Simulation summary

We ran r²SCAN+rVV10 on CsRbZn2As2 in P-3m1 and found that its nearest-neighbour Zn–As distance is 2.44 angstrom, its nearest-neighbour Rb–Zn distance is 3.64 angstrom and its nearest-neighbour Cs–As distance is 3.80 angstrom.
We ran DFT-r2SCAN on CaAgScS3 in P21/m and found that its nearest-neighbour Ag–S distance is 2.46 angstrom, its nearest-neighbour Sc–S distance is 2.56 angstrom and its nearest-neighbour Ca–S distance is 2.89 angstrom.